Simulation summary

[AM05] Hf2TaC2N [I4mm] (remark: doubtful: it includes the strain energy of another functional's geometry): E_form = -1.19 eV/atom
[r2SCAN] TiMoGeSi3 [#5]: volume = 14.1 Å3/atom
[HSE06] ScIn2AlN4 [Cmmm]: calculated direct band gap = 2.145 eV
[PBEsol] Li2Ta3Nb3O16 [#5]: average electronic part of the relative permittivity = 5.451, polarization-averaged long-wavelength refractive index = 2.335
[LDA] BiAlPAs [Cc] (remark: without LO-TO splitting): highest Γ-point phonon frequency = 413 cm⁻¹
[PBEsol] Y2VPO8 [I-4m2]: E_form = -3.14 eV/atom
[PET-MAD-S 1.6 (machine-learned potential)] Hf2AlSi2 [#71], (010) plane strained biaxially by +1.6%, remaining dimensions unchanged: energy difference ΔE with respect to the unstrained lattice = 8.306 meV atom⁻¹, mean in-plane stress σ_∥ (positive = tensile) = 4.907 GPa
[PBEsol] Cd2Pb2BiAs3 [C2]: bulk modulus = 39 GPa
[HSE06] Zn2SnGeP4 [I-4], +2.4% shear strain between [100] and [001]: calculated electronic band gap = 1.75 eV
[HSE06] InAl7N5AsP2 [#6], under uniaxial strain of +2% in the [010] direction, other dimensions fixed: calculated direct band gap = 0.564 eV
[PET-MAD-S 1.6 (machine-learned potential)] Cu2InAlS3Se [#1] (remark: without LO-TO splitting): highest Γ-point phonon frequency = 414 cm⁻¹
[SevenNet-l3i5 (machine-learned potential)] MoAg8 [#139]: E_form = 0.25 eV/atom